Simulation summary

[r²SCAN with semicore states] InGaZnO₄ (amorphous, quench rate = 3 K/ps), O atom (bonded to 2 In and 2 Ga at 1.81 to 2.29 Å), undefected host, quenched structure no. 8 (remark: such values missed their lab check; a learned potential made the glass): ¹⁷O quadrupolar coupling constant C_Q = -2.13 MHz